Compound	Symmetry	Method	K_0 [GPa]
rhombohedral gold rhodium sulfide AuRhS2	R-3m	SevenNet-l3i5 (machine-learned potential)	106